First-principles data

Formula; Symmetry; Case; Theory; Average strain perpendicular to the loading direction [%]
Be2CaAs2; P-3m1, no. 164; uniaxial strain ∥ [0001]: -1%; r2SCAN; 0.181
Fe3SSe2; P-6m2, no. 187; uniaxial strain ∥ [1-100]: -0.8%; PBE; 0.162
MoWS3Se; P3m1, no. 156; uniaxial strain ∥ [1-100]: -1.5%; PBE+D3(BJ); 0.263
AlIn3O6; R3, no. 146; uniaxial strain ∥ [1-100]: -0.75%; PBEsol; 0.257